{"formula": "Nb-Ru-Al compound NbRu4Al3", "sg": "I4/mmm, tetragonal", "xc": "PET-MAD-S 1.6 (machine-learned potential)", "formation energy per atom [eV per atom]": -0.71}
{"formula": "BaAgN", "sg": "C2/c", "case": "+2.4% uniaxial strain along [010]", "xc": "PET-MAD-S 1.6 (machine-learned potential)", "E_strain [meV/atom]": 2.285, "applied uniaxial stress (σ > 0 for tension) [GPa]": 1.370}
{"formula": "HfO2", "sg": "Pbcn", "case": "+0.75% uniaxial strain along [001]", "xc": "DFT-HSE06", "a-axis lattice constant [Å]": 4.854, "lattice constant b [Å]": 5.715, "lattice parameter c [Å]": 5.245, "ρ [g/cm3]": 9.609, "average distance from each atom to its closest neighbor [Å]": 2.034, "shortest Hf–X distance (X in the first shell) [Å]": 2.034, "expt.": "unstrained HfO2 (phase not stated): density = 10.2 g/cm³"}
{"formula": "ZrSnSe2S2", "sg": "P-4", "case": "at 4.5 GPa", "xc": "rSCAN", "remark": "doubtful", "hole effective mass mh* harmonically averaged over directions [m0]": 0.946}
{"formula": "lanthanum niobium phosphide (LaNbP2)", "sg": "R-3m, rhombohedral", "xc": "DFT-PBEsol", "DOS within ~0.2 eV of EF [states/eV per atom]": 0.385, "⟨vF⟩ [10⁵ m/s]": 3.985, "G_VRH [GPa]": 66.99, "isotropic Young's modulus in the Voigt–Reuss–Hill (VRH) scheme [GPa]": 170.0, "elastic stiffness coefficient c11 [GPa]": 200.3, "elastic stiffness coefficient c12 [GPa]": 63.29}
{"formula": "rubidium palladium hydride (Rb2PdH6)", "sg": "Fm-3m, cubic", "xc": "DFT-r2SCAN", "calculated E_gap [eV]": 3.84}
{"formula": "nickel nitride (Ni8N)", "sg": "Fm-3m, cubic", "case": "+1.5% uniaxial strain along [001]", "xc": "LAK", "DOS within ~0.2 eV of EF [states/eV per atom]": 0.987, "spin polarisation near the Fermi level [%]": -72.78, "highest spin magnetic moment among all atomic sites [μB]": 0.851}
{"formula": "Ni-Au-Ag compound NiAuAg4", "sg": "P4/mmm, tetragonal", "xc": "DFT-r2SCAN", "formation energy per atom [eV per atom]": 0.35}
{"formula": "TaMnSe5", "sg": "P21/m", "xc": "PBEsol+DMFT", "remark": "not the ground state", "largest paramagnetic-state d-shell local moment at long times [μB]": 3.639, "highest instantaneous on-site magnetic moment of the d electrons [μB]": 3.795}
{"formula": "Ir3Se2Te4", "sg": "C2/m, monoclinic", "case": "-0.75% uniaxial strain along [100]", "xc": "DFT-r2SCAN", "mean atomic volume [Å3/atom]": 22.6}
{"formula": "CdZn7S5Se3", "sg": "P3m1, trigonal", "xc": "Stillinger-Weber (force field)", "minimum optical phonon frequency ω_min at the Γ point (imaginary modes negative) [cm^-1]": 32.12}
{"formula": "Sn2SeTe", "case": "sheet, +2.4% biaxial strain in its plane", "xc": "r2SCAN-L", "ionisation energy [eV]": 4.46}